First-principles data

AlLa5O9 [P3m1] by GGA-PBEsol (remark: doubtful) → electron effective mass 0.89 m₀